Calculated properties

According to r2SCAN meta-GGA, a (100) slab of NbSe$_{4}$ (P4/mcc) has a work function of 5.43 eV.